First-principles data

cubic Nb (#229), free-standing (110) slab, 1.17 nm thick,, 5 layers of atoms, upper face decorated with ordered fluorine adatoms (6.4 nm⁻²), J ∥ [1-1-1], T = 300 K; RPBE on rescaled r2SCAN geometries (remark: not checked against measurements); ballistic conductance per width (Fermi level shifted by -0.2 eV): 18.2 G₀/nm; ballistic conductance per width (Fermi level shifted by -0.1 eV): 17.3 G₀/nm; ballistic conductance per width (Fermi level shifted by +0.1 eV): 15.5 G₀/nm; ballistic conductance per width (Fermi level shifted by +0.2 eV): 14.8 G₀/nm
cubic TaC (#225), free-standing (110) slab, 0.47 nm thick,, number of atomic layers: 3, T: 300 K, transport axis: [001]; RPBE on rescaled r2SCAN geometries (remark: not checked against measurements); ballistic conductance per width: 3.68 G₀/nm; ballistic conductance per cross-sectional area: 0.598 ×10¹⁵ S/m²; ratio to the bulk's ballistic conductance per area: 0.644; ratio to the bulk's conductivity (at the same constant relaxation time): 0.279; share of the ballistic conductance in the majority spin channel: 48 %
cubic PtAl2 (#225), free-standing (100) slab, 3.15 nm thick,, 21 atomic layers, Al-terminated on both sides, T = 300 K, transport along [001]; PBEsol on rescaled r2SCAN geometries (remark: not checked against measurements); ballistic conductance per width (Fermi level shifted by -0.2 eV): 33.8 G₀/nm; ballistic conductance per width (Fermi level shifted by -0.1 eV): 33.5 G₀/nm; ballistic conductance per width (Fermi level shifted by +0.1 eV): 31.8 G₀/nm; ballistic conductance per width (Fermi level shifted by +0.2 eV): 32.8 G₀/nm
trigonal Cu2Al3 (#164), free-standing (0001) slab, 2 nm thick,, 20 atomic planes, Al termination top and bottom, bulk-truncated d12(Al–Cu) = 0.95 Å, 300 K, I ∥ [1-100]; r2SCAN (remark: not checked against measurements; magnetic here, unlike the bulk, perhaps spuriously; another spin state competes); ballistic conductance per width (Fermi level shifted by -0.2 eV): 15.7 G₀/nm; ballistic conductance per width (Fermi level shifted by -0.1 eV): 15.6 G₀/nm; ballistic conductance per width (Fermi level shifted by +0.1 eV): 14.8 G₀/nm; ballistic conductance per width (Fermi level shifted by +0.2 eV): 14.4 G₀/nm
tetragonal TaP (#109), free-standing (001) slab, 0.57 nm thick,, non-symmetric slab, 4 layers of atoms, tantalum-terminated upper face decorated with ordered chlorine adatoms (9 nm⁻²), at 300 K, current parallel to the less resistive <100> axis in the film plane; PBEsol on rescaled r2SCAN geometries (remark: not checked against measurements); ballistic conductance per width: 5.58 G₀/nm; ballistic conductance per cross-sectional area: 0.764 ×10¹⁵ S/m²; ratio to the bulk's ballistic conductance per area: 15.0; ratio to the bulk's conductivity (at the same constant relaxation time): 10.3
CuAl2 (I4/mcm), free-standing 1.12 nm thick (101) film, 18 atomic layers, both faces Al-terminated and cut 0.34 Å above the next Cu layer, with 4.3 O atoms/nm² adsorbed in an ordered layer on the top face, 300 K, current along [1-1-1]; PBEsol on rescaled r2SCAN geometries (remark: not checked against measurements); ballistic conductance per width (Fermi level shifted by -0.2 eV): 6.83 G₀/nm; ballistic conductance per width (Fermi level shifted by -0.1 eV): 6.78 G₀/nm; ballistic conductance per width (Fermi level shifted by +0.1 eV): 6.88 G₀/nm; ballistic conductance per width (Fermi level shifted by +0.2 eV): 6.30 G₀/nm
IrSi (Pnma), free-standing 1.88 nm thick (001) film, 24 atomic layers, both faces Si-terminated and cut 0.89 Å above the next Ir layer, 300 K, current along [010]; PBEsol on rescaled r2SCAN geometries (remark: not checked against measurements); ballistic conductance per width: 15.8 G₀/nm; ballistic conductance per cross-sectional area: 0.651 ×10¹⁵ S/m²; ratio to the bulk's ballistic conductance per area: 0.939; ratio to the bulk's conductivity (at the same constant relaxation time): 0.772
TaN (Fm-3m), free-standing 0.44 nm thick (100) film, 2 atomic layers, 300 K, current along [011]; r2SCAN (remark: not checked against measurements); ballistic conductance per width: 10.3 G₀/nm; ballistic conductance per cross-sectional area: 1.81 ×10¹⁵ S/m²; ratio to the bulk's ballistic conductance per area: 1.10; ratio to the bulk's conductivity (at the same constant relaxation time): 0.880
hexagonal MoP (#187), free-standing (11-20) slab, 0.65 nm thick,, 4 layers of atoms, upper face decorated with ordered oxygen adatoms (5.6 nm⁻²), J ∥ [0001], T = 300 K; PBEsol + non-self-consistent spin-orbit coupling on rescaled r2SCAN geometries (remark: not checked against measurements; a lower magnetic state may have been missed; functionals differ widely on its moments); ballistic conductance per width (Fermi level shifted by -0.2 eV): 4.69 G₀/nm; ballistic conductance per width (Fermi level shifted by -0.1 eV): 4.39 G₀/nm; ballistic conductance per width (Fermi level shifted by +0.1 eV): 4.15 G₀/nm; ballistic conductance per width (Fermi level shifted by +0.2 eV): 4.76 G₀/nm
Al3Hf (I4/mmm), free-standing 0.81 nm thick (101) film, D022 structure, 9 atomic layers, both faces Al-terminated and cut 0.90 Å above the next Al layer, 300 K, current along [1-1-1]; PBEsol + non-self-consistent spin-orbit coupling on rescaled r2SCAN geometries (remark: not checked against measurements; partly reconstructed from the ideal cut); ballistic conductance per width: 3.12 G₀/nm; ballistic conductance per cross-sectional area: 0.300 ×10¹⁵ S/m²; ratio to the bulk's ballistic conductance per area: 0.626; ratio to the bulk's conductivity (at the same constant relaxation time): 0.472
hexagonal Pd2Si (#189), free-standing (0001) slab, 1.25 nm thick,, atomic layers: 7, termination: Pd/Si on both faces, cut 1.75 Å above the next Pd/Si layer, temperature: 300 K, transport direction: [11-20]; PBEsol + non-self-consistent spin-orbit coupling on rescaled r2SCAN geometries (remark: not checked against measurements); ballistic conductance per width (Fermi level shifted by -0.2 eV): 4.73 G₀/nm; ballistic conductance per width (Fermi level shifted by -0.1 eV): 4.18 G₀/nm; ballistic conductance per width (Fermi level shifted by +0.1 eV): 4.54 G₀/nm; ballistic conductance per width (Fermi level shifted by +0.2 eV): 5.08 G₀/nm
NbAs (I41md), free-standing 0.69 nm thick (100) film, 4 atomic layers, with 2.4 F atoms/nm² adsorbed in an ordered layer on the top face, 300 K, current along [001]; r2SCAN (remark: not checked against measurements; a slightly lower magnetic state may exist); ballistic conductance per width: 1.64 G₀/nm; ballistic conductance per cross-sectional area: 0.183 ×10¹⁵ S/m²; ratio to the bulk's ballistic conductance per area: 8.81; ratio to the bulk's conductivity (at the same constant relaxation time): 6.72
hexagonal Al3Ir (#194), free-standing (10-10) slab, 1.94 nm thick,, 16 atomic layers, Al-terminated on both sides, T = 300 K, transport along [0001]; RPBE on rescaled r2SCAN geometries (remark: not checked against measurements; partly reconstructed from the ideal cut); ballistic conductance per width: 4.73 G₀/nm; ballistic conductance per cross-sectional area: 0.187 ×10¹⁵ S/m²; ratio to the bulk's ballistic conductance per area: 0.495; ratio to the bulk's conductivity (at the same constant relaxation time): 0.352
cubic RuSi (#221), free-standing (110) slab, 2.27 nm thick,, number of atomic layers: 11, T: 300 K, transport axis: [1-10]; RPBE on rescaled r2SCAN geometries (remark: not checked against measurements); ballistic conductance per width (Fermi level shifted by -0.2 eV): 14.6 G₀/nm; ballistic conductance per width (Fermi level shifted by -0.1 eV): 14.1 G₀/nm; ballistic conductance per width (Fermi level shifted by +0.1 eV): 12.6 G₀/nm; ballistic conductance per width (Fermi level shifted by +0.2 eV): 11.2 G₀/nm
tetragonal MoSi2 (#139), free-standing (110) slab, 2.94 nm thick,, 13 layers of atoms, upper face decorated with ordered hydrogen adatoms (5.6 nm⁻²), J ∥ [1-10], T = 300 K; r2SCAN (remark: not checked against measurements); ballistic conductance per width: 8.31 G₀/nm; ballistic conductance per cross-sectional area: 0.219 ×10¹⁵ S/m²; ratio to the bulk's ballistic conductance per area: 1.94; ratio to the bulk's conductivity (at the same constant relaxation time): 1.45; ratio to the clean film's ballistic conductance (along the same crystal direction): 1.03
orthorhombic HfSi2 (#63), free-standing (110) slab, 1.89 nm thick,, 32 atomic layers, symmetric Si termination, as-cut d12 = 0.38 Å to the subsurface Si layer, T = 300 K, I ∥ [001]; RPBE on rescaled r2SCAN geometries (remark: not checked against measurements); ballistic conductance per width: 6.01 G₀/nm; ballistic conductance per cross-sectional area: 0.243 ×10¹⁵ S/m²; ratio to the bulk's ballistic conductance per area: 0.567; ratio to the bulk's conductivity (at the same constant relaxation time): 0.289